Computed values

According to rev-vdW-DF2, adsorbed Co(CO)4 on CoAl(110) (mixed Al/Co termination, CH3 precoverage 4.4 nm⁻²) (in-plane cell area 0.91 nm²) (remark: the layer rearranges into a higher form than its reference, and a lower one may exist; a pose with a barely broken bond is lower; an adsorbed state may be short-lived; it may split as it lands) has a nearest-neighbor distance from adsorbate Co to surface Co of 2.48 Å, a minimum adsorbate–surface Co–Al distance of 2.69 Å, a minimum adsorbate–surface C–Co distance of 1.82 Å, a longest Co–C bond in the adsorbed species of 2.00 Å and a longest C–O bond in the adsorbed species of 1.19 Å. According to rev-vdW-DF2, Co(acac)2 adsorbed on Co/Si-terminated CoSi(100) precovered with 2.6 N(CH3)2 per nm² (1.56 nm² cell, acac: acetylacetonate) has a nearest-neighbor distance from adsorbate Co to surface Co of 2.56 Å, a minimum adsorbate–surface Co–Si distance of 2.72 Å, a minimum adsorbate–surface C–Co distance of 2.02 Å, a minimum adsorbate–surface O–Si distance of 1.75 Å, a length of the longest C-C bond within the adsorbed species of 1.51 Å and a longest Co–O bond in the adsorbed species of 2.01 Å.